{"compound": "La6Zn23Ge", "space_group": "Fm-3m", "method": "r2SCAN", "Ge 4s orbital occupancy per atom": 1.3, "band center ε_4s − E_F of occupied Ge states [eV]": -7.38, "Ge 4p orbital occupancy per atom": 3.0, "band center ε_4p − E_F of occupied Ge states [eV]": -1.22}
{"compound": "Co3Ga", "space_group": "I4/mmm", "method": "r2SCAN", "Co 3d orbital occupancy per atom": 7.8, "band center ε_3d − E_F of occupied Co states [eV]": -2.73, "Ga 4s orbital occupancy per atom": 1.3, "band center ε_4s − E_F of occupied Ga states [eV]": -8.00, "Ga 4p orbital occupancy per atom": 2.8, "band center ε_4p − E_F of occupied Ga states [eV]": -4.36}
{"compound": "WMo3", "space_group": "Pm-3n", "method": "r2SCAN", "W 5d orbital occupancy per atom": 4.9, "band center ε_5d − E_F of occupied W states [eV]": -2.60, "Mo 4d orbital occupancy per atom": 5.2, "band center ε_4d − E_F of occupied Mo states [eV]": -2.79}
{"compound": "BaIn2O4", "space_group": "P21/c", "method": "r2SCAN", "O 2p orbital occupancy per atom": 5.1, "DOS-weighted average of E − E_VBM over occupied O 2p states [eV]": -1.74}
{"compound": "Ni12IrZn3", "space_group": "P4/mmm", "method": "r2SCAN", "Ni 3d orbital occupancy per atom": 8.9, "band center ε_3d − E_F of occupied Ni states [eV]": -2.02, "Ir 5d orbital occupancy per atom": 8.1, "band center ε_5d − E_F of occupied Ir states [eV]": -3.70, "Zn 3d orbital occupancy per atom": 10, "band center ε_3d − E_F of occupied Zn states [eV]": -7.32}
{"compound": "Na4ThW4O16", "space_group": "I41/a", "method": "r2SCAN", "O 2p orbital occupancy per atom": 4.8, "DOS-weighted average of E − E_VBM over occupied O 2p states [eV]": -1.73}
{"compound": "Fe2Ni8Ge", "space_group": "C2/m", "method": "r2SCAN", "Ge 4p orbital occupancy per atom": 3.3, "band center ε_4p − E_F of occupied Ge states [eV]": -4.90}
{"compound": "Sc3Zr2Bi3", "space_group": "P63/mcm", "method": "r2SCAN", "Bi 6p orbital occupancy per atom": 3.8, "band center ε_6p − E_F of occupied Bi states [eV]": -3.50}